Computed values

Ga2O3 in the amorphous state, H atom (neighbours Ga at 1.56 Å (which has 3 O); nearest O at 2.51 and 2.71 Å) at an O vacancy holding one H (charge 0; as H on metal; the missing O was bonded to 3 Ga; nearest metals Ga at 1.7 Å, Ga at 2.5 Å, Ga at 2.7 Å, Ga at 3.2 Å and Ga at 3.7 Å); HSE06 on r2SCAN geometries (remark: not checked against measurements; a learned potential made the glass; this form is never the stable one in HSE06); isotropic ¹H HFCC: 15.5 MHz; ¹H HFCC (smallest-magnitude principal component): 12.9 MHz; intermediate-magnitude principal value of the ¹H hyperfine tensor: 13.3 MHz; principal hyperfine parameter Aii of ¹H (largest in magnitude): 20.4 MHz
amorphous InGaZnO4 with a low mass density of 5.24 g cm⁻³, H atom (neighbours Zn at 1.64 Å (which has 2 O), Zn at 1.71 Å (3 O); nearest O at 2.79 and 3.03 Å) at an O vacancy holding one H (charge 0; as H on metal; the missing O was bonded to 2 Ga and 1 Zn; nearest metals Zn at 1.6 Å, Ga at 1.9 Å, Ga at 2.7 Å, Zn at 2.8 Å and Zn at 3.6 Å); r²SCAN (remark: not checked against measurements; a learned potential made the glass; this form is never the stable one in HSE06); isotropic ¹H HFCC: 79.6 MHz; ¹H HFCC (smallest-magnitude principal component): 75.9 MHz; intermediate-magnitude principal value of the ¹H hyperfine tensor: 77.3 MHz; principal hyperfine parameter Aii of ¹H (largest in magnitude): 85.7 MHz
amorphous indium gallium zinc oxide with an atomic ratio of In:Ga:Zn = 1:4:1, H atom (neighbours Ga at 1.57 Å (which has 3 O); nearest O at 2.39 and 2.70 Å) at an O vacancy holding one H (charge 0; as H on metal; the missing O was bonded to 3 Ga; nearest metals Ga at 1.8 Å, Ga at 2.1 Å, Ga at 2.3 Å, Zn at 2.8 Å and Ga at 3.1 Å); LAK on r2SCAN geometries (remark: not checked against measurements; a learned potential made the glass; this form is never the stable one in HSE06); isotropic ¹H HFCC: 5.0 MHz; ¹H HFCC (smallest-magnitude principal component): 3.6 MHz; intermediate-magnitude principal value of the ¹H hyperfine tensor: 3.7 MHz; principal hyperfine parameter Aii of ¹H (largest in magnitude): 7.8 MHz
non-crystalline In-Ga oxide of metal composition In:Ga = 1:1, H atom (neighbours In at 1.77 Å (which has 4 O), In at 1.91 Å (5 O); nearest O at 2.34 and 2.67 Å) at an O vacancy with one H 3.4 Å away (charge 0; as H on metal; the missing O was bonded to 3 In and 1 Ga; the metals nearest to the vacant site are In at 1.6 Å, Ga at 2.2 Å, In at 2.3 Å, In at 3.3 Å and Ga at 3.6 Å); r²SCAN (remark: not checked against measurements; a learned potential made the glass; this form is never the stable one in HSE06); isotropic ¹H HFCC: 14.6 MHz; ¹H HFCC (smallest-magnitude principal component): 13.1 MHz; intermediate-magnitude principal value of the ¹H hyperfine tensor: 13.7 MHz; principal hyperfine parameter Aii of ¹H (largest in magnitude): 16.9 MHz
amorphous indium gallium zinc oxide with an atomic ratio of In:Ga:Zn = 4:2:3, H atom (neighbours Zn at 1.57 Å (which has 3 O), In at 2.16 Å (5 O); nearest O at 2.81 and 2.98 Å) at an O vacancy holding one H (charge 0; as H on metal; the missing O was bonded to 3 In and 1 Zn; nearest metals In at 1.9 Å, In at 2.4 Å, Zn at 2.5 Å, In at 2.6 Å and Zn at 3.6 Å); HSE06 on r2SCAN geometries (remark: not checked against measurements; a learned potential made the glass; it may ionize in a larger cell; this form is never the stable one in HSE06); isotropic ¹H HFCC: 86 MHz; ¹H HFCC (smallest-magnitude principal component): 81.0 MHz; intermediate-magnitude principal value of the ¹H hyperfine tensor: 82.0 MHz; principal hyperfine parameter Aii of ¹H (largest in magnitude): 94.0 MHz
non-crystalline Ga-Zn oxide of metal composition Ga:Zn = 1:5, H atom (neighbours Zn at 1.67 Å (which has 3 O), Zn at 1.69 Å (3 O); nearest O at 2.79 and 2.87 Å) at an O vacancy holding one H (charge 0; as H on metal; the missing O was bonded to 1 Ga and 2 Zn; nearest metals Ga at 1.8 Å, Zn at 1.9 Å, Zn at 1.9 Å, Zn at 3.2 Å and Zn at 3.3 Å); LAK on r2SCAN geometries (remark: not checked against measurements; a learned potential made the glass; it may ionize in a larger cell; this form is never the stable one in HSE06); isotropic ¹H HFCC: 139 MHz; ¹H HFCC (smallest-magnitude principal component): 136 MHz; intermediate-magnitude principal value of the ¹H hyperfine tensor: 137 MHz; principal hyperfine parameter Aii of ¹H (largest in magnitude): 146 MHz
amorphous In-Ga-Zn oxide (In:Ga:Zn = 1:3:6), H atom (neighbours Zn at 1.78 Å (which has 3 O), In at 1.86 Å (4 O); nearest O at 2.70 and 2.70 Å) at an O vacancy holding one H (charge 0; as H on metal; the missing O was bonded to 1 In, 1 Ga and 1 Zn; nearest metals Ga at 2.1 Å, Zn at 2.2 Å, In at 2.2 Å, Zn at 3.3 Å and Zn at 3.5 Å); LAK on r2SCAN geometries (remark: not checked against measurements; a learned potential made the glass; it may ionize in a larger cell; this form is never the stable one in HSE06); isotropic ¹H HFCC: 33.5 MHz; ¹H HFCC (smallest-magnitude principal component): 27.6 MHz; intermediate-magnitude principal value of the ¹H hyperfine tensor: 28.2 MHz; principal hyperfine parameter Aii of ¹H (largest in magnitude): 44.8 MHz
non-crystalline In-Ga oxide of metal composition In:Ga = 1:2, H atom (neighbours Ga at 1.70 Å (which has 5 O), Ga at 1.76 Å (4 O); nearest O at 2.37 and 2.40 Å) at an O vacancy holding one H (charge 0; as H on metal; the missing O was bonded to 4 Ga; nearest metals Ga at 1.7 Å, Ga at 2.0 Å, Ga at 2.1 Å, Ga at 2.1 Å and Ga at 3.3 Å); LAK on r2SCAN geometries (remark: not checked against measurements; a learned potential made the glass; this form is never the stable one in HSE06); isotropic ¹H HFCC: 9.3 MHz; ¹H HFCC (smallest-magnitude principal component): 7.9 MHz; intermediate-magnitude principal value of the ¹H hyperfine tensor: 8.5 MHz; principal hyperfine parameter Aii of ¹H (largest in magnitude): 11.6 MHz
non-crystalline Ga-Zn oxide of metal composition Ga:Zn = 1:1, H atom (neighbours Ga at 1.60 Å (which has 3 O), Ga at 2.02 Å (3 O); nearest O at 2.60 and 2.70 Å) at an O vacancy holding one H (charge 0; as H on metal; the missing O was bonded to 2 Ga and 2 Zn; nearest metals Ga at 1.7 Å, Ga at 1.9 Å, Zn at 2.2 Å, Zn at 2.4 Å and Zn at 3.5 Å); LAK on r2SCAN geometries (remark: not checked against measurements; a learned potential made the glass; this form is never the stable one in HSE06); isotropic ¹H HFCC: 66.7 MHz; ¹H HFCC (smallest-magnitude principal component): 60.0 MHz; intermediate-magnitude principal value of the ¹H hyperfine tensor: 61.6 MHz; principal hyperfine parameter Aii of ¹H (largest in magnitude): 78.4 MHz
amorphous indium gallium zinc oxide with an atomic ratio of In:Ga:Zn = 1:3:2, H atom (neighbours Ga at 1.67 Å (which has 4 O), In at 2.12 Å (4 O); nearest O at 2.55 and 2.66 Å) at an O vacancy holding one H (charge 0; as H on metal; the missing O was bonded to 1 In and 2 Ga; nearest metals Ga at 1.7 Å, In at 2.2 Å, Ga at 2.8 Å, Ga at 2.8 Å and Ga at 3.3 Å); LAK on r2SCAN geometries (remark: not checked against measurements; a learned potential made the glass; this form is never the stable one in HSE06); isotropic ¹H HFCC: 7.8 MHz; ¹H HFCC (smallest-magnitude principal component): 5.7 MHz; intermediate-magnitude principal value of the ¹H hyperfine tensor: 5.9 MHz; principal hyperfine parameter Aii of ¹H (largest in magnitude): 11.7 MHz